Zn4In3Ga3As6Te4 (space group P1) / r2SCAN+rVV10 / shear modulus μ 31 GPa / Young modulus 79 GPa
Cs2LiCuTe2 (space group P-4m2) / HSE06+D3 / volume per atom 30.3 Å^3/atom